Computed values

crystal	space group	system	theory	remark	workfunction [eV]
(110) GaNi₂V surface	Fm-3m, #225	4.0-Å-thick slab	DFT-LDA	doubtful	4.74
Si2Se	Cmcm	sheet, 3 layers	rVV10	-	4.70
(11-20) BaGaInPd surface	R3m, #160	8.9-Å-thick slab	optB88-vdW	-	2.80
(110) CuNi₄Pt₅ surface	P4/mmm, #123	7.6-Å-thick slab	r2SCAN+rVV10	-	5.22
ScSb (scandium monoantimonide)	P6₃/mmc, #194	(11-20) face, 10.2-Å-thick slab	HSE	doubtful: this k-mesh is coarse for a metal	4.29
(001) Ag₆Au₅Zn surface	Immm, #71	18.1-Å-thick slab	BEEF-vdW	-	4.76
FeRh2Ge	-	(100) film, about 8 Å thick (on the ordered crystal's own axes), with Ru for the outermost Fe	r²SCAN	doubtful	4.64
Ga2PSb	-	(010) film, about 7 Å thick ({11-20} on the underlying hexagonal axes)	HSE	doubtful: this k-mesh is coarse for a metal	4.68
(11-20) CrMo₂N₄Ru surface	P3m1, #156	4.2-Å-thick slab	GGA-PBEsol	-	4.28
TiPt5	-	(100) film, about 10 Å thick, with Ir for the outermost Pt	r²SCAN	-	5.27
GeIrZn₂	-	film with its surfaces parallel to the (0001) planes, thickness: approx. 8 Å, indexing: ordered cell	GGA-PBEsol	-	3.95
Au2CuSn3	P6322	(11-20) surface, 3.7 Å film	HISS	doubtful	4.59
CaLaS₂	-	film with its surfaces parallel to the (110) planes, approximately 12 Å thick, {100} in cubic notation	GGA-PBEsol	-	2.11
Ge₂Pd₇Sc	-	film with its surfaces parallel to the (100) planes, slab thickness of about 8 Å, indexed in the ordered cell, Pd atoms nearest the surface replaced with Pt	r²SCAN	-	4.92
(001) Ir₂SiZr surface	Cmcm, #63	13.8-Å-thick slab	r²SCAN	-	4.44
(010) Cu₅PdY₆ surface	Cmmm, #65	14.6-Å-thick slab	r²SCAN	-	3.22
Pd₂SnTi	-	film with its surfaces parallel to the (100) planes, approximately 8 Å in thickness, {110}-oriented with respect to the parent tetragonal axes	HISS	-	4.41
(110) LaMg₅Sr₄ surface	P4/mmm, #123	11.5-Å-thick slab	HSE	-	2.80
(11-20) CoNi₂Si₃V₃ surface	P3m1, #156	7.4-Å-thick slab	DFT-LDA	-	4.35
Pd7Au5	C2/m	(100) surface, 12.8 Å film	GGA-PBEsol	-	5.35
(100) Sc₂Te surface	C2/m, #12	22.5-Å-thick slab	HSE	-	3.65
(110) AlRu₂Ta₃ surface	P4/mmm, #123	4.2-Å-thick slab	DFT-LDA	-	4.51
AuMgSb	-	film with its surfaces parallel to the (110) planes, slab thickness of about 11 Å, indexed in the ordered cell, Mg atoms nearest the surface replaced with Cd	GGA-PBEsol	-	4.50
(100) CoTi surface	Pnma, #62	10.4-Å-thick slab	optB88-vdW	-	3.06